DFT results

r2SCAN+U gives CrTa2O6 (C2/m) a chromium 3d occupation number per atom of 4.3, an occupied Cr 3d band center relative to the valence band maximum of -1.68 eV, a tantalum 5d occupation number per atom of 2.4, an occupied Ta 5d band center relative to the valence band maximum of -6.28 eV, an oxygen 2p occupation number per atom of 4.9 and an occupied O 2p band center relative to the valence band maximum of -5.11 eV.
r2SCAN meta-GGA gives monoclinic Mn2ZnN (C2/m) a modulus of elasticity in shear of 79.9 GPa, a Young's modulus E of 190 GPa, a Poisson coefficient of 0.19, a crystallographic density D_x of 6.61 g cm⁻³, a bulk modulus −V(∂P/∂V) of 102 GPa and an A^U of 0.21.
r2SCAN+rVV10 predicts that monoclinic InGaSe3 (C2/m) has a m*_e (∥ layers) of 0.17 m0, a DOS effective mass m_d* of the conduction band of 0.16 m0, an effective density of states at the conduction band edge at 300 K of 1.6e+18 cm^-3, a CB1–CB2 separation of 0.56 eV, a valence-band hole effective mass of 0.86 m0 and an in-plane hole effective mass m*_h,∥ of 0.81 m0.
r2SCAN meta-GGA gives cubic ZrPdZnAl (F-43m) a C11 of 162 GPa, a C12 of 128 GPa and a C44 of 57.8 GPa.
r2SCAN+U gives rhombohedral MgCr3(SO4)6 (R3) an atomic volume of 12.5 Å³/atom.
r2SCAN+U predicts that monoclinic K3Ra2UO6 (C2/m) has an avg. Bader charge (K) of 0.82 e, an avg. Bader charge (Ra) of 1.56 e, an avg. Bader charge (U) of 2.71 e and an avg. Bader charge (O) of -1.38 e.
r2SCAN meta-GGA predicts that tetragonal Pd2AgZn2 (P4/mbm) has a Re ε_r at 633 nm wavelength of -6.0 and an absorptive part ε_2 of the complex permittivity for 633 nm light of 10.
r2SCAN meta-GGA gives ScCu2Au (Pmmn) an electric field gradient V_zz at Sc of 1.20 ×10²¹ V/m², a Sc-site field-gradient asymmetry parameter of 0.21, a Sc NQCC (absolute value) of 6.40 MHz, a highest NQR transition frequency for Sc of 1.36 MHz, an electric field gradient V_zz at Cu of 1.32 ×10²¹ V/m² and a Cu-site field-gradient asymmetry parameter of 0.38.
r2SCAN+rVV10 gives monoclinic CuInHfTe3 (P2_1/m) a hole effective mass along a direction 7° from [10−1] of 0.39 m0, a hole eff. mass (b direction) of 0.55 m0 and a hole effective mass along a direction 21° from [101] of 0.77 m0.
r2SCAN+rVV10 gives monoclinic Sr4RhI3 (P2/c) a calculated energy gap of 0.00 eV.
r2SCAN meta-GGA predicts that hexagonal MgGa2 (P6_3/mmc) has an electric field gradient V_zz at Mg of 0.30 ×10²¹ V/m², a Mg-site field-gradient asymmetry parameter of 0.00, a Mg NQCC (absolute value) of 1.45 MHz, a highest NQR transition frequency for Mg of 0.435 MHz, an electric field gradient V_zz at Ga of 2.76 ×10²¹ V/m² and a Ga-site field-gradient asymmetry parameter of 0.00.
r2SCAN meta-GGA gives tetragonal MnNi12Ge3 (P4/mmm) a minimum nickel–germanium bond distance d_min of 2.48 Å, a Ni–Ni nearest-neighbor distance of 2.48 Å and a minimum manganese–nickel bond distance d_min of 2.50 Å.
r2SCAN+U gives monoclinic Ba3U2PuO9 (C2/m) a magnitude of the U spin magnetic moment with spin-orbit coupling of 1.18 Bohr magnetons, a magnitude of the Pu spin magnetic moment with spin-orbit coupling of 4.11 Bohr magnetons and a net μ_spin (SOC) of 7.61 μB per formula unit.
r2SCAN meta-GGA predicts that cubic LiRaH3 (Pm-3m) has an avg. Bader charge (Li) of 0.88 e, an avg. Bader charge (Ra) of 1.44 e and an avg. Bader charge (H) of -0.77 e.
r2SCAN+rVV10 predicts that monoclinic C4H12N2O9SU (C2/m) has a minimum hydrogen–carbon bond distance d_min of 1.09 Å, a minimum nitrogen–oxygen bond distance d_min of 1.21 Å, a minimum oxygen–sulfur bond distance d_min of 1.44 Å, a minimum nitrogen–carbon bond distance d_min of 1.49 Å and a minimum uranium–oxygen bond distance d_min of 1.77 Å.
r2SCAN meta-GGA gives tetragonal Ho5Au2Bi (I4/mcm) a CIELAB lightness L* of 73, an a* of 3, a b* of 8 and a chroma (C*_ab) of 8.
r2SCAN+rVV10 gives tetragonal Ba2Pd3ZnSb4 (P-4m2) a Zn NQCC (absolute value) of 2.83 MHz and a highest NQR transition frequency for Zn of 0.849 MHz.
r2SCAN+rVV10 predicts that C3H2AgN3O2 (P21/c) has a nitrogen 2p occupation number per atom of 3.5, an occupied N 2p band center relative to the valence band maximum of -5.48 eV, a hydrogen 1s occupation number per atom of 0.5 and an occupied H 1s band center relative to the valence band maximum of -8.65 eV.
r2SCAN meta-GGA gives 99Ru Mössbauer spectroscopy of tetragonal Ti2CrRu (P4/mmm) an isomer shift at Ru nuclei with respect to a metallic Ru absorber of 0.10 mm/s, an eQV_zz(Ru) of 0.09 mm/s, an electric field gradient V_zz at Ru of 1.15 ×10²¹ V/m² and a Ru-site field-gradient asymmetry parameter of 0.00.
r2SCAN meta-GGA gives tetragonal AgCu2PS4 (I-42m) a silver 4d occupation number per atom of 9.8, an occupied Ag 4d band center relative to the valence band maximum of -3.63 eV, a copper 3d occupation number per atom of 9.8, an occupied Cu 3d band center relative to the valence band maximum of -1.82 eV, a phosphorus 3p occupation number per atom of 2.8 and a sulfur 3p occupation number per atom of 4.7.
r2SCAN meta-GGA gives hexagonal Y3RhIr2Sn3 (P-62m) a tin 5s occupation number per atom of 1.3, a Sn 5s-band center vs. E_F (occupied states) of -7.86 eV, a tin 5p occupation number per atom of 2.8 and a Sn 5p-band center vs. E_F (occupied states) of -2.97 eV.
r2SCAN+rVV10 predicts that monoclinic KBeVTe3 (P2_1/m) has a minimum beryllium–tellurium bond distance d_min of 2.40 Å, a minimum vanadium–tellurium bond distance d_min of 2.66 Å and a minimum potassium–tellurium bond distance d_min of 3.51 Å.
r2SCAN+U predicts that triclinic Bi17W3O34 (P1) has an oxygen 2p occupation number per atom of 5.0 and an occupied O 2p band center relative to the valence band maximum of -4.18 eV.
r2SCAN meta-GGA predicts that monoclinic La3Pd3Au (C2/m) has an avg. Bader charge (La) of 1.46 e, an avg. Bader charge (Pd) of -1.13 e and an avg. Bader charge (Au) of -0.99 e.